Calculated properties

Cs₃KHg₂Cl₈ (P3̄m1, #164) / DFT-r2SCAN / r2SCAN-calculated gap in the absence of spin-orbit effects 3.61 eV
Cs2MoF7 (C2/c) / r2SCAN+U / Mo local moment 0.56 Bohr magnetons